bare Ru(0001), tricarbonyl(1,3-cyclohexadiene)ruthenium adsorbed on a full inhibitor layer of trimethoxy(propyl)silane (bound by Si(nPr)(OMe)3 → SiC6H15O3* + ½ H2; 1.9 per nm²), less one molecule per cell,, 1.57 nm² cell; r²SCAN+rVV10 (remark: not checked against measurements); molecular adsorption energy (negative if bound): -1.12 eV